Computed values

formula  method  D(E) averaged from about 0.2 eV below to about 0.2 eV above EF [states/eV per atom]  Fermi-surface average of vF [10⁵ m/s]
β-AlCo  LDA+SOC  0.508  3.072